- reaction C2H5* + O* → C2H4* + OH* on the Mo(111) surface: optB88-vdW//rev-vdW-DF2 (remark: the same calculation in rev-vdW-DF2 missed its lab check) activation barrier from the separately adsorbed reactants 1.01 eV
- polar Pca2₁ phase of ZrO2 with 6.25 cat.% Gd and compensating vacancies on 1.56% of O sites, coherent with the (001) plane of the polar phase at 0% biaxial strain, in its own most stable orientation, one SQS supercell (Zr30Gd2O63): r2SCAN (remark: not checked against measurements) shortest edge of the pseudocubic cell 5.099 Å, middle edge of the pseudocubic cell 5.139 Å, longest edge of the pseudocubic cell 5.292 Å
- zinc blende BN, C replacing B, electrically neutral, paramagnetic with 1 unpaired e⁻: HSE06 distance from C to N (the 3 nearest N) 1.45 Å, stretching force constant between C and N (the 3 nearest N) 18.9 eV/Å², distance from C to N (the 4th nearest N) 2.03 Å, stretching force constant between C and N (the 4th nearest N) 6.2 eV/Å²
- InGaZnO4 (amorphous, low density, 5.53 g/cm³), O atom (of a hydroxyl; neighbours Ga at 1.88 Å (which has 4 O), Zn at 2.09 Å (4 O), Zn at 2.12 Å (5 O); H at 0.976 Å; 0.98 Å from the defect) at interstitial H (charge +1; as a hydroxyl; nearest metals Ga at 2.3 Å, Zn at 2.6 Å, Zn at 2.7 Å, Ga at 2.9 Å and In at 3.1 Å), smeared by 1 eV, energy axis anchored to the peak position measured for ZnO: r²SCAN with half a core hole (remark: not checked against measurements; a learned potential made the glass) peak cross-section of the O K-edge absorption (the only peak) 1.91 Mb
- alpha-quartz SiO2 (#154), Re replacing Si, total magnetic moment 4 μB for q = -1 and 3 μB for q = -2, metastable configuration at q = -1: HISS (remark: such values missed their lab check) relaxation energy (charge -1, from the geometry of charge -2) 3.46 eV, relaxation energy (charge -2, from the geometry of charge -1) 2.61 eV
- the aqueous cleavage of the Ge-Si bond of GeH2(SiH3)-SiH3 (a cluster model of SiGe) by HF with HCl, 3 further explicit waters, etchant at 1 mol/L, its parts already together, an alternative to the lowest path found, dissociative path: PBE0-D3(BJ)/SMD//B3LYP-D4 (remark: this method missed its lab check; rough, as a constrained structure stands in for a saddle; ωB97M-V's barriers for Ge and SiGe are far above those from measured etch rates) Gibbs energy barrier at 25 °C (largest rise from the reactants or any minimum reached first) 168.8 kJ/mol
- Cd-doped wurtzite ZnO with Cd on 4.17% of cation sites, zero external stress, random alloy modelled by one Zn46Cd2O48 SQS: r2SCAN (remark: not checked against measurements) static permittivity perpendicular to c (at fixed strain) 8.96, static permittivity along c (at fixed strain) 9.81
- Rh self-diffusion in the Σ5 (310)[001] symmetric tilt GB of fcc Rh: r2SCAN (remark: this method missed its lab check) activation energy including any defect formation (along [001]) 1.37 eV, activation energy including any defect formation (along [1-30]) 1.32 eV, activation energy in the easiest direction minus the bulk's -2.38 eV
- bromellite (BeO), beryllium–oxygen divacancy (Vac_Be–Vac_O), charge 0, atom: Be with 3 O at 1.54 to 1.56 Å, 2.0 Å from the defect: r²SCAN ΔSCF (remark: such values missed their lab check, which had only other elements) core-level Be 1s binding-energy shift (relative to the perfect crystal) 0.89 eV, initial-state part of the Be 1s shift (relative to the perfect crystal) 0.65 eV, final-state (screening) part of the Be 1s shift (relative to the perfect crystal) 0.24 eV
- gas-phase negative ion formation via e⁻ + TiH2 → TiH⁻ + H: B2GP-PLYP-D3(BJ)//ωB97X-D3(BJ) (remark: not checked against measurements) thermochemical threshold energy at 0 K 2.02 eV
- HfO2 (Pca21), interstitial H next to interstitial H, charge +1, spin 1/2, about C1 symmetry: r²SCAN on HSE06 geometries (remark: this charge is never the stable one; the electron may be partly the host's own) net spin on all the H atoms 0.27 electrons, net spin on all the Hf atoms 0.40 electrons, net spin on all the O atoms 0.33 electrons
- atomic Cl on Si-precovered Ir(111) (16.5 Si/nm²), in-plane cell area 1.03 nm²: rev-vdW-DF2 (remark: the layer has a lower arrangement that the search missed; the layer is metastable) shortest bond from adsorbate Cl to surface Si 2.07 Å
- amorphous In-Ga-Zn-O (In:Ga:Zn = 1:2:1), O atom (neighbours Ga at 1.82 Å (which has 4 O), Ga at 1.96 Å (6 O), Zn at 1.97 Å (5 O)), non-defective cell, melt-quench realization 3, spectrum broadened by 1 eV, photon energies calibrated using the experimental ZnO peak: LAK with a full core hole on r²SCAN geometries (remark: not checked against measurements; a learned potential made the glass) peak cross-section of the O K-edge absorption (1st of 3 peaks) 1.06 Mb, peak cross-section of the O K-edge absorption (2nd of 3 peaks) 0.87 Mb, peak cross-section of the O K-edge absorption (3rd of 3 peaks) 0.50 Mb
- interstitial O2 in a-InGaZnO with In:Ga:Zn = 2:1:1, in the configuration beside a void that for defect charge 0 is triplet-state O2, one oxygen atom having a 2.43 Å bond to indium and the other no bond to a metal: HSE06 (remark: a learned potential made the glass; not checked against measurements, and a related check on crystals missed; one site in one model) effective correlation energy U 0.58 eV
- Al2La (#227), native Al interstitial, lowest-energy non-dumbbell interstitial found, in an open site: r²SCAN + dilute-defect thermodynamics (remark: not checked against measurements) effective (Arrhenius) formation energy at 300 °C (stoichiometric crystal) 2.86 eV, effective (Arrhenius) formation energy at 300 °C (0.2 at.% excess Al) 2.28 eV, effective (Arrhenius) formation energy at 300 °C (0.2 at.% excess La) 3.56 eV
- amorphous In-Ga-Zn oxide (In:Ga:Zn = 2:2:1), Zn atom (bonded to 5 O at 2.01 to 2.28 Å), defect-free, quenched sample 2: HSE06 on r²SCAN geometries (remark: such values missed their lab check; a learned potential made the glass) quadrupole coupling C_Q of ⁶⁷Zn -14.9 MHz
- HfSi (Pnma), stoichiometric crystal: r²SCAN + transition-state theory with r²SCAN vibrations (remark: this method missed its lab check on diffusion in compounds; a lower path may exist) Arrhenius activation energy at 300 °C of the net-transport (not tracer) diffusivity of whole formula units (along a) 6.08 eV, log10 of the net-transport (not tracer) diffusivity of whole formula units in cm²/s at 100 °C (along a) -81.6, log10 of the net-transport (not tracer) diffusivity of whole formula units in cm²/s at 300 °C (along a) -53.0, log10 of the net-transport (not tracer) diffusivity of whole formula units in cm²/s at 400 °C (along a) -45.0, prefactor of the net-transport (not tracer) diffusivity of whole formula units (along a) 3 cm²/s, activation volume of the net-transport (not tracer) diffusivity of whole formula units (along a) 1.61 atomic volumes
- wurtzite InN (P63mc), interstitial Co: r2SCAN Bader charge of the Co atom (defect charge +3) 1.00 e, Bader charge of the Co atom (defect charge +2) 0.80 e
- amorphous In-Ga-Zn-O (In:Ga:Zn = 4:1:1), O atom (neighbours Zn at 2.02 Å (which has 5 O), In at 2.15 Å (6 O), In at 2.17 Å (6 O), In at 2.20 Å (5 O)), sample from quench run 4, no defects, structurally rearranged to lower energy, line broadening of 1 eV, absolute energy scale set by the measured peak of ZnO: r²SCAN with half a core hole (remark: not checked against measurements; a learned potential made the glass) peak cross-section of the O K-edge absorption (1st of 2 peaks) 1.03 Mb, peak cross-section of the O K-edge absorption (2nd of 2 peaks) 1.09 Mb
- AlN(0001)-(2×2):H with N adatoms, reaction SiH4(g) + H* → SiH3* + H2(g) (exchange with a surface group; the molecule's H atom bonds to the surface group's H atom, and the rest of the molecule stays on the surface) at a surface N adatom, A = 1.00 nm² per surface cell: HSE06-D3(BJ)//r²SCAN+rVV10 (remark: not checked against measurements; other bonds change too; the product isn't quite the equation's) reaction energy (from the separated reactants to the separated products) 2.34 eV, desorption energy of the gaseous product 0.12 eV
- dimer-reconstructed Si(100)-(2×1) surface with each dimer atom capped by one H, etch step (*O)(*Si)(*SiH)SiF + HF(g) → (*O)(*Si)SiF2 + *SiH2 (HF breaking the Si-Si dimer bond; O inserted in one of its back bonds), surface area of 1.18 nm² per cell: r²SCAN+rVV10 (remark: this method missed its lab check on barriers) activation barrier (from the adsorbed state) 1.48 eV, transition-state energy (relative to the separated reactants) 1.10 eV, reverse barrier 3.04 eV
- gas-phase dissociative ionization e⁻ + TaCl4(NEt2) → TaCl4 + NEt2⁺ (rearranged) + 2 e⁻: PBE0-D3(BJ)//ωB97X-D3(BJ) (remark: not checked against measurements) thermochemical threshold energy at 0 K 8.39 eV
- F at an interstitial site in amorphous In-Ga oxide (In:Ga = 1:2 at. ratio), fluoride site at q = -1, bond lengths F–Ga 1.92 Å and F–In 2.14 Å, E_F at the CBM, referenced to ½F2: r2SCAN (remark: a learned potential made the glass; not checked against measurements; one site in one model) formation energy (charge -1) -3.45 eV
- a 3-atom Ta cluster on θ-TaN(0001), with a full layer of NH in the places of the next N, lowest form found, including any reaction with the surface: RPBE (remark: the same calculation in r2SCAN+rVV10 missed its lab check; it reacts with the surface, and a lower structure may well be missing; an idealized termination) binding energy per atom against isolated adatoms (positive if bound) -0.34 eV, energy per atom relative to the bulk metal 0.07 eV, binding energy per atom against free atoms (positive if bound) 7.41 eV
- PH3/H:4H-SiC(0001), with each top-layer Si bonded to a single H, intact molecule, surface coverage 1.02 nm^-2: r²SCAN+rVV10 deformation energy of the surface 0.00 eV, deformation energy of the adsorbate 0.00 eV, interaction energy of the deformed adsorbate and surface -0.12 eV, nonlocal dispersion term of the adsorption energy -0.10 eV, zero-point energy change on adsorption 0.02 eV, highest harmonic wavenumber of the adsorbate 2401 cm-1
- gas-phase reaction Hf(CH3O)3Cp + SiH3OH → Hf(OSiH3)(CH3O)2Cp + CH3OH, second reactant: a molecular model of a lone silanol, in its smallest model; surface modeled: silica: transition-state theory with Eckart tunneling on ωB97M-V//ωB97X-D3(BJ) (remark: not checked against measurements; overstated, as the saddle lies below the reactants) log10 of the rate constant in cm³ molecule⁻¹ s⁻¹ (100 °C, high-pressure limit) -12.6, log10 of the rate constant in cm³ molecule⁻¹ s⁻¹ (200 °C, high-pressure limit) -13.3, log10 of the rate constant in cm³ molecule⁻¹ s⁻¹ (300 °C, high-pressure limit) -13.7, log10 of the rate constant in cm³ molecule⁻¹ s⁻¹ (400 °C, high-pressure limit) -14.0
- P21/c-ZrO2, coherent with the (001) plane of the polar phase at -2% biaxial strain, in its own most stable orientation: r²SCAN+rVV10 (remark: not checked against measurements) energy relative to the polar Pca21 film -26.5 meV per formula unit
- layered hexagonal (held flat) Al0.67Sc0.33N with Ti on 6.25% of the cation sites and compensating vacancies on 2.08% of the cation sites, stress-free, one quasi-random Al28Sc16Ti3N48 cell: r2SCAN (remark: not checked against measurements) energy relative to the wurtzite phase 42.8 meV per formula unit
- bare Cu(111), reaction Ta(NMe2)5 → Ta(NMe2)4* + NMe2* (Ta(NMe2)5 = pentakis(dimethylamido)tantalum) at a full inhibitor layer of acetic acid (bound by AcOH → C2H3O2* + ½ H2; 6.7 per nm²), 1.48 nm² cell, gas at 10 Pa: transition-state theory on r²SCAN+rVV10 (remark: not checked against measurements; a surface atom is drawn up, over an unknown barrier; from a constrained structure, not a true saddle; the inhibitors move aside, over an unknown barrier; with estimated vibrations) log10 of the prefactor of the reaction from the adsorbed state in s⁻¹ (250 °C) 14.1, log10 of the rate constant of the reaction from the adsorbed state in s⁻¹ (250 °C) -11.1
- polar Pca2₁ phase of ZrO2 with 12.5 cat.% Bi and compensating vacancies on 3.12% of O sites, zero external stress, random alloy modelled by one Zr28Bi4O62 SQS: PBEsol (remark: not checked against measurements) mean optical permittivity 5.70
- wurtzite AlN with 8.33% Mg and 8.33% Ti on the cation sublattice, (0001) growth plane, -2% biaxial strain, disorder represented by a single quasi-random Al40Mg4Ti4N48 supercell: HSE06 on r²SCAN+rVV10 geometries (remark: this method missed its lab check) calculated band gap (counting any defect levels) 3.3 eV
- gas-phase fragmentation of AsClBr2⁺ to Br⁺ and neutral AsClBr: ωB97M-V//ωB97X-D3(BJ) (remark: not checked against measurements) dissociation energy at 0 K 4.23 eV